According to r²SCAN, NiPtAl₄ in Pmmn (SL with (m, n) = (2, 2)) has a density of states within about 0.4 eV of the Fermi level of 0.398 states/eV per atom.
According to r²SCAN, Ta₄Mn₃Fe in Pmmm has a net moment of 0.10 μB per atom.
According to GGA-PBEsol, Pt2Ag5Au5 in Pmmm (1 + 1 superlattice) has a density of states within about 0.4 eV of the Fermi level of 0.375 states/eV per atom.
According to GGA-PBEsol, CaScCuSe3 in P21/m has a volume of 21.3 Å³ per atom.